Computed values

HfFeCu2 in P-4m2
functional: r2SCAN meta-GGA
remark: the magnetic order is undecided
maximum local moment m_max: 2.41 μB
magnetisation μ_0M: 0.36 T
Fermi-level spin polarization magnitude: 0.00 %
magnetic energy difference ΔE = E_other − E_FM (lowest-energy other order): 0.0 meV per magnetic atom

cubic Zn4Ge5As6Te(111) in F-43m, cubic
functional: r2SCAN meta-GGA
γ_surf: 0.63 J/m2

orthorhombic SnGeO in Cmcm, orthorhombic
functional: r2SCAN+rVV10
ΔH_f: -0.91 eV atom⁻¹

SiBI7 in R3
functional: r2SCAN meta-GGA
ΔH_f: -0.28 eV atom⁻¹

cubic Mn3IrC in Pm-3m, cubic
functional: r2SCAN meta-GGA
ΔH_f: -0.16 eV atom⁻¹

Co3PdAs2 in P4mm, double counting: fixed, bands: r2scan, kelvin: 600
functional: r2SCAN+DMFT at 600 K with a fixed double counting, paramagnetic
gap in the paramagnetic DMFT spectral function: 0.0 eV
max. long-lived local moment m_z (DMFT, PM phase): 0.73 μB
maximum root-mean-square z component of the instantaneous local moment in DMFT: 1.55 μB

monoclinic Ra2LaMoO6 in C2/m, monoclinic
functional: HSE06 hybrid DFT
calculated E_g: 1.13 eV

monoclinic BaV3NS4 in P2_1, monoclinic
functional: HSE06 hybrid DFT
calculated lowest direct bandgap: 1.03 eV
calculated density: 3.80 g/cc

cubic Cu3O4 in Pm-3n, cubic
functional: r2SCAN meta-GGA
calculated density: 5.87 g/cc
signed distance to the hull of all other phases (positive above): 154 meV per atom
cohesive energy E_c: 3.81 eV atom⁻¹
Fermi-level density of states: 0.45 per eV per atom

triclinic Na2Cd3S6 in P1, triclinic
functional: r2SCAN+rVV10
ΔH_f: -0.74 eV atom⁻¹

hexagonal LiCaP in P6_3/mmc, hexagonal
functional: LAK
ΔH_f: -1.13 eV atom⁻¹

KNa13LaTcSi4O20 in I-4
functional: HSE06 hybrid DFT
calculated lowest direct bandgap: 1.99 eV
calculated band gap in the presence of spin-orbit coupling: 1.98 eV